Pt2 S1 Se3, 2D form; DFT-r2SCAN (remark: doubtful); EA 4.71 eV